Simulation summary

When the reaction AsH2C(CH3)3(g) → AsHC(CH3)3* + H* (dissociative adsorption) at the two atoms of the upper terrace's last dimer (bare Si and bare Si) on clean stepped Si(001)-2×1 with rebonded SB steps (A = 4.73 nm² per surface cell) is calculated with HSE06-D3(BJ)//r²SCAN+rVV10 (remark: not checked against measurements; a bare dimer is flat rather than buckled in some state; other bonds change too; the steps were kept buckled, though a level form with spins is lower in some methods), the adsorption energy before reaction (negative if bound) is -1.91 eV.
We ran ωB97M-V//ωB97X-D3(BJ) on the Br⁻ + CBr2I⁺ ion-pair channel of gas-phase CBr3I under electron impact (remark: not checked against measurements) and found that its thermochemical threshold energy at 0 K is 6.65 eV.
When a Ga vacancy near the interface of Al2O3 on GaN(0001) (interface 2: N-polar GaN(000-1) against Al2O3, site 4.2 Å into GaN with 4 N neighbours) is calculated with HISS (remark: one site in one model; a metastable level in HSE06; the defect moves or rebonds away from this site; includes a wider rearrangement of the stack; not converged with the cell's size; a broken-symmetry spin state; the same calculation in HSE06 missed its lab check), the transition level above valence band of GaN (+2/+1) is 1.03 eV.
We ran r²SCAN+rVV10 on rescaled rev-vdW-DF2 geometries on As substituting for one Mo atom at a depth of 2.4 Å in Si-terminated Mo3Si(110) (remark: the same calculation in rev-vdW-DF2 missed its lab check on pure metals) and found that its substitution energy (As taken from gaseous AsH3 minus 3/2 H2, Mo returned to solid Mo) is 1.42 eV and its segregation energy (from the like site 4.1 Å deep, negative if this site is favored) is 0.10 eV.
When MeNH2 adsorbed on amorphous Al2O3 with 7.2 OH per nm² (coverage 0.90 per nm², intact) is calculated with r²SCAN+rVV10 (remark: one small patch, and a learned potential made the glass; the surface is metastable, as it has a lower form), the net Bader charge on the adsorbate is 0.03 e and the vacuum level shift on adsorption is -0.75 eV.
When the reaction CH2C(C)C(C)CHCHCC* → CH2C(C)C(C)CHCHC* + C* on Ru(0001) is calculated with rev-vdW-DF2, the C-C distance in the transition state (breaking bond) is 1.99 Å, the magnitude of the transition state's imaginary frequency (rigid slab) is 377 cm-1, the net Bader charge on the adsorbate in the transition state is -1.86 e and the zero-point correction to the forward barrier is -0.04 eV.
When an O atom (bonded to 2 Ga and 2 Zn; 3.09 Å from the defect) at an O vacancy holding one H (charge +1; as H on metal; the missing O was bonded to 2 In and 1 Ga; nearest metals In at 2.0 Å, In at 2.4 Å, Ga at 2.4 Å, Ga at 3.2 Å and Zn at 3.5 Å) in non-crystalline In–Ga–Zn oxide with [In]:[Ga]:[Zn] = 3:1:2 is calculated with r²SCAN (remark: not checked against measurements; a learned potential made the glass; without the cell's charged background, about 0.2 eV higher per unit of positive charge; with the core hole its sign may differ), the initial-state O 1s binding-energy shift (relative to its element's mean in the defect-free film) is 0.43 eV and the initial-state O 1s binding-energy shift (relative to the same atom without the defect) is 0.01 eV.
When BC adsorbed on the Al-terminated Al3Ti(110) surface is calculated with rev-vdW-DF2, the net Bader charge on the adsorbate is -3.24 e, the work function change on adsorption (one adsorbate per 1.4 nm²) is -0.03 eV and the highest harmonic wavenumber of the adsorbate is 951 cm-1.
When monoclinic (P21/c) ZrO2 with Y on 6.25% of the cation sites and compensating vacancies on 1.56% of the O sites, with the dopants filling adjacent cation planes in turn, normal to the polar phase's c axis (stress-free, Zr30Y2O63 cell) is calculated with DFT-LDA (remark: not checked against measurements), the energy relative to the polar Pca21 phase is -29.6 meV per formula unit.
When gaseous Mo(OMe) (name: methoxomolybdenum) is calculated with binary-encounter-Bethe (BEB) theory on Hartree-Fock orbitals with an ωB97M-V threshold (remark: not checked against measurements; Hartree-Fock's electronic state may differ from DFT's), the total electron-impact ionization cross section at 50 eV is 9.61 Å², the total electron-impact ionization cross section at 70 eV is 10.1 Å², the total electron-impact ionization cross section at 100 eV is 9.80 Å², the total electron-impact ionization cross section at 200 eV is 7.88 Å², the total electron-impact ionization cross section at 500 eV is 4.70 Å² and the total electron-impact ionization cross section at 1000 eV is 2.87 Å².
When Mo on Zr's site in monoclinic ZrO2 (P21/c) (net spin 0 μB at charge +2 and 1 μB at charge +1) is calculated with DD-r²SCAN (remark: the host also self-traps holes; such barriers missed their lab check, and real ones can be far lower), the classical capture barrier from the configuration-coordinate curves (hole capture at charge +1) is 0.68 eV and the Marcus capture barrier (hole capture at charge +1) is 0.50 eV.
When Ir(EtCp)(chd) adsorbed on Ir(111) precovered with 5.6 NH per nm² (1.61 nm² cell, chd: 1,3-cyclohexadiene) is calculated with optB88-vdW//rev-vdW-DF2 (remark: the same calculation in rev-vdW-DF2 missed its lab check on clean surfaces; the layer has a lower arrangement that the search missed; the search may have missed a lower arrangement of the layer; it binds differently on the clean surface), the change in adsorption energy from the clean surface (positive if weaker) is 0.12 eV.